With DD-PBE0 on HSE06 geometries, we obtain for a Cr substitutional on Ti (Cr<sub>Ti</sub>) in anatase TiO<sub>2</sub> (charge 0, spin 1, about C2v symmetry, nucleus: Ti with 6 O at 1.94 to 1.98 Å, 3.75 Å from the atom with the most spin, mean of 2 alike) (remark: not checked against measurements) a ⁴⁷Ti quadrupolar coupling constant of 9.10 MHz.
With DD-PBE0 on HSE06 geometries, we obtain for a Sc substitutional on Zr complexed with a Ti substitutional on Zr (Sc<sub>Zr</sub>–Ti<sub>Zr</sub>) in monoclinic ZrO<sub>2</sub> (charge 0, spin 1/2, about C1 symmetry, nucleus: Ti with 7 O at 1.81 to 2.44 Å, part of the defect, 4.21 Å from the atom with the most spin) (remark: not checked against measurements; a lower, rearranged state exists) a ⁴⁷Ti quadrupolar coupling constant of 20.3 MHz.
Calculations on C on O's site next to Ti on Hf's site in HfO2 (space group Pca21) (charge +1, spin 1/2, on the O site with 3 Hf at a mean 2.10 Å, about C1 symmetry, nucleus: Ti with 6 O at 1.92 to 2.20 Å and 1 C at 1.94 Å, part of the defect, 1.94 Å from the atom with the most spin) with DD-PBE0 on HSE06 geometries (remark: not checked against measurements; this charge is never the stable one; the electron may be partly the host's own) yield a ⁴⁷Ti quadrupolar coupling constant of -55.8 MHz.
With r²SCAN on HSE06 geometries, we obtain for a Mg substitutional on Ti complexed with H at an interstitial site (Mg<sub>Ti</sub>–H<sub>i</sub>) in tetragonal SrTiO<sub>3</sub> (space group I4/mcm, No. 140) (charge 0, spin 1/2, about C1 symmetry, nucleus: Ti with 6 O at 1.85 to 2.08 Å, 2.02 Å from the atom with the most spin) (remark: this charge is never the stable one; some of the distortion may be the host's own) a ⁴⁷Ti quadrupolar coupling constant of 14.6 MHz and a Voronoi spin population of the atom of -0.030 electrons.
Calculations on Sc on Al's site next to Ti on Al's site in wurtzite AlN (space group P63mc) (charge -1, spin 1, about Cs symmetry, nucleus: Ti with 4 N at 2.03 to 2.22 Å, part of the defect and with the most spin) with r²SCAN on HSE06 geometries (remark: not checked against measurements) yield a ⁴⁷Ti quadrupolar coupling constant of 17.2 MHz.
With hybrid DFT (HSE06), we obtain for a F substitutional on C complexed with a Ti substitutional on Si (F<sub>C</sub>–Ti<sub>Si</sub>) in 4H-SiC (4H polytype, charge 0, spin 1/2, on the hexagonal site of Si and the quasi-cubic site of C, about Cs symmetry, nucleus: Ti with 3 C at 1.99 to 2.08 Å and 1 F at 2.02 Å, part of the defect and with the most spin) (remark: not checked against measurements) a ⁴⁷Ti quadrupolar coupling constant of 22.1 MHz and a η of 0.20.